Computed values

* substitutional In at the Si site 2.6 Å below the Si-terminated (011) surface of MnP-type RhSi, lattice constants ordered b < a < c: BEEF-vdW on rescaled rev-vdW-DF2 geometries (remark: the same calculation in rev-vdW-DF2 missed its lab check on pure metals) substitution energy of In for Si (In referenced to gas-phase InH3 minus 3/2 H2, Si to solid Si) -0.31 eV, impurity segregation energy, E(this site) − E(same site type 4.2 Å deep) -0.40 eV
* one silicon atom incorporated on the aluminum sublattice of NiAl at 4.2 Å below the Al/Ni-terminated (110) face: BEEF-vdW on rescaled rev-vdW-DF2 geometries (remark: the same calculation in rev-vdW-DF2 missed its lab check on pure metals) substitution energy of Si for Al relative to bulk Si and bulk Al 0.42 eV
* substitutional Sn at a site 0.7 Å below the Ru(10-10) surface, Sn shifts off the site during geometry optimization: rev-vdW-DF2 (remark: this method missed its lab check on pure metals) substitutional defect formation energy with chemical potentials from solid α-Sn and solid Ru -1.33 eV, impurity segregation energy, E(this site) − E(same site type 4.6 Å deep) -2.16 eV
* substitutional In on one Si site 1.9 Å below the Si-terminated PtSi(011) surface, lattice constants ordered b < a < c: RPBE on rescaled rev-vdW-DF2 geometries (remark: the same calculation in rev-vdW-DF2 missed its lab check on pure metals) substitution energy of In for Si (In referenced to gas-phase InH3 minus 3/2 H2, Si to solid Si) -0.77 eV, impurity segregation energy, E(this site) − E(same site type 5.1 Å deep) 0.22 eV
* Ni/Si-terminated NiSi(111) with one Si atom 0.3 Å below the surface replaced by S, lattice constants ordered b < a < c: r²SCAN+rVV10 on rescaled rev-vdW-DF2 geometries (remark: the same calculation in rev-vdW-DF2 missed its lab check on pure metals) formation energy of substitutional S on the Si site relative to H2S(g) − H2(g) and Si(s) -0.49 eV, impurity segregation energy, E(this site) − E(same site type 4.9 Å deep) -1.50 eV
* one titanium atom replacing silicon 4.2 Å into CsCl-type RuSi from the (110) facet terminated by ruthenium and silicon: BEEF-vdW on rescaled rev-vdW-DF2 geometries (remark: the same calculation in rev-vdW-DF2 missed its lab check on pure metals) substitution energy of Ti for Si relative to bulk Ti and bulk Si -0.91 eV
* one aluminum atom incorporated on the tungsten sublattice of tetragonal WSi2 at 3.1 Å below the silicon-terminated (112) face: RPBE on rescaled rev-vdW-DF2 geometries (remark: the same calculation in rev-vdW-DF2 missed its lab check on pure metals) substitution energy of Al for W relative to bulk Al and bulk W 1.96 eV, impurity segregation energy, E(this site) − E(same site type 5.1 Å deep) -0.21 eV
* substitutional Sn at a site 2.3 Å below the Pt(111) surface: BEEF-vdW on rescaled rev-vdW-DF2 geometries (remark: the same calculation in rev-vdW-DF2 missed its lab check on pure metals) substitutional defect formation energy with chemical potentials from solid α-Sn and solid Pt -1.60 eV, impurity segregation energy, E(this site) − E(same site type 4.6 Å deep) -0.23 eV